crystal & space group & system & method & result \\
\hline
Hf₃CoRh₂Bi₃ & Imm2 & - & r2SCAN & net magnetization 0.0 μB/atom \\
La₂Zr₃O₉ & P-1 & - & r2SCAN & cell volume per atom 13 Å³/atom \\
InTa₃O₈ & Cm & - & HSE06 & net magnetization 0.0 μB/atom \\
Lu₂Al₃C₃N & P6₃/mmc & - & r2SCAN & cell volume per atom 12 Å³/atom \\
TiMo3N4 & P-6m2 & - & HSE06 & cell volume per atom 10 Å³/atom \\
Ni₆SiO₈ & Fm-3m & (100) surface plane & r2SCAN+U & E_surf 1.1 J m⁻² \\
BaGa2H & P3m1 & - & PBEsol & cell volume per atom 20 Å³/atom \\
ordered Ga₀.₅Al₀.₅N & P3m1 & - & r2SCAN & shear modulus G 122 GPa; E-modulus 306 GPa \\
Si2Te3 & P63/mmc & - & vdW-DF-cx & cell volume per atom 26 Å³/atom \\
TiNbVO₆ & P2₁ & - & r2SCAN & calculated band gap 0.4 eV \\
AgCu₃O₂ & R-3m & temperature: 600, bands: hse06, carriers: holes, doping: 19 & strained cells' levels (r2SCAN, without spin-orbit coupling) & deformation potential constant for holes 3.1 eV \\
Ba₄Ga₆O₁₂Te & I-43m & - & r2SCAN & heat of formation -2.4 eV per atom \\